compound	space group	functional	result
tetragonal Ni₅SiS₂	I4/mmm, no. 139	r²SCAN+rVV10	log moment slope with log volume 2.05; hydrostatic bulk modulus 59.2 GPa
cubic UPa₃Rb₄S₁₂	Im3̄m, no. 229	r²SCAN+rVV10	mean Bader charge (Rb) 0.85 e; mean Bader charge (Pa) 2.34 e; mean Bader charge (U) 2.19 e; mean Bader charge (S) -1.05 e
triclinic Ga₂MnSe₂S₂	P1, no. 1	DFT (r2SCAN)	elastic constant (C24) -5.5 GPa; elastic constant (C25) 1.6 GPa; elastic constant (C26) 2.0 GPa; elastic constant (C34) -5.0 GPa; elastic constant (C35) 0.1 GPa; elastic constant (C36) -0.1 GPa
hexagonal Al₂In₃Zr₃	P6̄2m, no. 189	DFT (r2SCAN)	mean Bader basin volume (Zr) 17.4 Å³; mean Bader basin volume (In) 25.3 Å³; mean Bader basin volume (Al) 19.8 Å³